DFT results

GGA-PBEsol gives barium substituting for strontium in intermetallic SrPd2Al (space group R-3m, No. 166) (on 1 of 8 sublattice sites) a density of states within about 0.4 eV of the Fermi energy of 0.445 states/eV per atom.
HSE predicts that intermetallic PdNiSn4 (space group P2_1/c, No. 14) has a density of states within about 0.4 eV of the Fermi energy of 0.290 states/eV per atom.
GGA-PBEsol gives scandium substituting for europium in europium rhodium boride EuRh3B (space group R-3m, No. 166) (on 1 of 7 sublattice sites) a density of states within about 0.4 eV of the Fermi energy of 1.855 states/eV per atom, a spin polarization ratio near the Fermi energy of 67.55 %, a total spin moment per cell of 36.21 Bohr magnetons and a maximum spin magnetic moment on a single atom of 6.413 Bohr magnetons.
OFR2 gives TaTi2Si4Ge2 (space group C2, No. 5) a density of states within about 0.4 eV of the Fermi energy of 0.321 states/eV per atom.